TlVCSn (P3m1) was studied in DFT-PBE, where its enthalpy of formation equals 1.0 eV per atom.
Cd4S2SeTe (P3m1) was studied in DFT (LDA), where its enthalpy of formation equals -0.5 eV per atom.
MgZnW2O8 (P2) (under biaxial strain of +2% in the (001) plane) was studied in DFT (r2SCAN), where its average electron effective mass equals 1.60 m_e.
A 2D form of HfSSe was studied in WC, where its calculated electronic band gap equals 0.7 eV.
Ag3Cu2AuSn2 (R3m) was studied in DFT-PBE (remark: doubtful: it includes the strain energy of another functional's geometry), where its enthalpy of formation equals 0.1 eV per atom.
Within PET-OMat-S (machine-learned potential), Nb2CSi (R-3m) is found to have an elastic tensor component C44 of 26.31 GPa, a Poisson's ratio (Hill) of 0.404, a longitudinal sound speed in the polycrystalline material of 5.912 km s⁻¹, a shear sound speed (polycrystalline) of 2.369 km s⁻¹ and an elastic-constant Debye temperature TD of 328.3 K.
Mg2Cu3Ag (R-3m) was studied in DFT-PBEsol (remark: doubtful: it includes the strain energy of another functional's geometry), where its enthalpy of formation equals -0.1 eV per atom.
Within rev-vdW-DF2, Pb2SiC (Pmm2) is found to have a unit-cell parameter a of 3.172 angstrom, a lattice parameter b of 3.567 angstrom, a c-axis lattice parameter of 8.290 angstrom, a ρ_calc of 8.044 g/cc, an average distance from each atom to its closest neighbor of 2.244 angstrom and a smallest first-neighbour distance of lead of 2.417 angstrom.